We ran PET-MAD-S 1.6 (machine-learned potential) on the neutral Si_Te defect in Sc5Si2Te (space group Fmmm) (supercell size: 32 atoms, reference: pure elements) and found that its formation enthalpy is 1.1 eV.
We ran r²SCAN on an IrNiO4(001) slab (space group P2/c) (slab thickness = 5.0 Å) and found that its avg. NN distance r_NN is 1.851 Å, its z_max − z_min of the slab's atomic positions is 4.038 Å and its separation of the closest pair of atoms is 1.804 Å.
We ran r2SCAN+SOC on Ta4NbW5 (space group P4/mmm) (remark: doubtful: it includes the strain energy of another functional's geometry) and found that its heat of formation is -0.1 eV/atom.
We ran optB86b-vdW on Li substituting for Mg (4-fold site) in Mg3BN3 (space group P4/mmm) (1 in 24) (remark: doubtful: it includes the strain energy of another functional's geometry) and found that its substitutional energy is 1.5 eV.
We ran r²SCAN on a BaAg2Bi2(100) slab (space group P4/nmm) (slab thickness = 4.9 Å) and found that its WF is 3.4 eV.
We ran r²SCAN on the neutral Zr_i defect in HfZrPd4In2 (space group P-6m2) (simulation box of 32 atoms) and found that its D(E) averaged from about 0.4 eV below to about 0.4 eV above E_F is 0.507 states/eV per atom.
We ran PET-MAD-S 1.6 (machine-learned potential) on the Zn_In defect (site 2 of 2) in Sc12ZrIn3 (space group P4/mmm) (1 out of 6) and found that its substitutional energy is 1.0 eV.
We ran r²SCAN on a NiCuF6(11-20) slab (space group R-3) (slab thickness = 7.3 Å) (remark: doubtful) and found that its avg. NN distance r_NN is 1.784 Å, its z_max − z_min of the slab's atomic positions is 7.905 Å and its separation of the closest pair of atoms is 1.717 Å.
We ran HSE12 on CdSnS2 (space group P4/mmm) and found that its D(E) averaged from about 0.4 eV below to about 0.4 eV above E_F is 0.098 states/eV per atom.
We ran HSE on a Ba2MgP2(100) slab (space group Cmc21) (slab thickness = 4.4 Å) and found that its E_vac − E_VBM is 2.7 eV.
We ran GGA-PBEsol on Li2AlGaTeSe3 (space group P1) and found that its heat of formation is -0.9 eV/atom.
We ran r2SCAN+D3(BJ) on TaNb4Ge3 (space group I4/mcm) and found that its computed E_g is 0.0 eV.
We ran N12 on the (100) surface of Ti2IrSi2 (space group P4/mbm) (9.1 Å film) and found that its γ_surf is 2.7 J/m^2.
We ran GGA-PBEsol on the (001) surface of HfMoGe (space group Pnma) (8.3 Å film) and found that its WF is 4.4 eV.
We ran LDA on a HgZn4STe4(11-20) slab (space group R3m) (slab thickness = 4.3 Å) (remark: doubtful: it includes the strain energy of another functional's geometry) and found that its γ_surf is 0.3 J/m^2.
We ran SG4 on the C_N defect in HfN (space group P63/mmc) (1 out of 16) and found that its D(E) averaged from about 0.4 eV below to about 0.4 eV above E_F is 0.184 states/eV per atom.